Within MS1, Sc4HfTiNb2Ge4 [I-42m] (remark: doubtful: it includes the strain energy of another functional's geometry) is found to have an energy of mixing ΔE_mix (reference states: Sc2TiNbGe2 and Sc2HfNbGe2, both in space group P-4m2) of 5.387 meV per atom.